Simulation summary

AlCl3* → AlCl2* + Cl* on Al/Rh-terminated RhAl(110) with 3.0 preadsorbed CH2CHCH2 per nm², surface cell area 1.01 nm² / harmonic transition-state theory on optB88-vdW//rev-vdW-DF2 (remark: the same calculation in rev-vdW-DF2 missed its lab check on clean surfaces' barriers; may be too fast, as any rise to the separated fragments isn't counted) / base-10 logarithm of the forward reaction rate constant in s⁻¹ at 200 °C: 4.9 / base-10 logarithm of the forward reaction rate constant in s⁻¹ at 300 °C: 6.3 / base-10 logarithm of the forward reaction rate constant in s⁻¹ at 400 °C: 7.3 / decadic logarithm of the reactive sticking coefficient at 300 °C in the absence of blocking by the layer: 0.0